First-principles data

Crystal; Symmetry; Theory; Remark; ΔE_mix vs. R-3m Ta2Cr3Fe and R-3m Ta2Mo3Fe [meV/atom]
Cr2FeMoTa2; C2/m; r2SCAN meta-GGA; doubtful; 15.26